Q: What does hybrid DFT (HSE06) give for hexagonal SrHOCl (#186) (remark: doubtful)?
A: The harmonic average of the effective mass of holes over crystal directions is 1.800 m_e.

Q: What does PET-OMat-S (machine-learned potential) give for MnFeIr2Co2In2 (P-4m2)?
A: The bulk modulus B0 is 162 GPa.

Task: estimate the DFT (r2SCAN) result for Sc6ZnHgN2 (R32).
Answer: average volume per atom 17.2 A^3/atom

Task: estimate the SOGGA result for orthorhombic NbNi2 (#71) (+1.2% [001]/[100] shear strain).
Answer: average DOS within approximately ±0.2 eV of the Fermi level 0.722 states/eV per atom, average band velocity magnitude at EF 3.974 10⁵ m/s, strain energy 0.297 meV atom⁻¹ and shear stress σs 0.627 GPa

Q: What does DFT-PBEsol give for tetragonal Ti2TaVN2 (#99) ((100) plane strained biaxially by -1%)?
A: The average DOS within approximately ±0.2 eV of the Fermi level is 0.471 states/eV per atom, the strain energy is 3.346 meV atom⁻¹ and the average in-plane stress (tensile positive) is -4.336 GPa.

Task: estimate the DFT (r2SCAN) result for monoclinic CmS2 (#11).
Answer: max. atomic spin moment ms 6.726 μB

Task: estimate the HSE06+D3(BJ) result for trigonal TiPt3S3Se5 (#156).
Answer: enthalpy of formation -0.68 eV/atom

Q: What does rVV10 give for tetragonal CBrN (#107)?
A: The calculated smallest valence-to-conduction band gap at the same k-point is 4.672 eV.

Q: What does DFT-PBEsol give for Sr2Bi2O2Se3 (C2/m)?
A: The calculated smallest valence-to-conduction band gap at the same k-point is 1.153 eV.

Q: What does DFT-PBEsol give for trigonal AcAgSeO6 (#149)?
A: The average DOS within approximately ±0.2 eV of the Fermi level is 0.878 states/eV per atom.

Q: What does DFT-PBEsol give for tetragonal Ti4NiAu3 (#123)?
A: The enthalpy of formation is -0.39 eV/atom.

Q: What does hybrid DFT (HSE06) give for Pb4Sn3Te7 (R3m)?
A: The calculated Eg is 0.75 eV.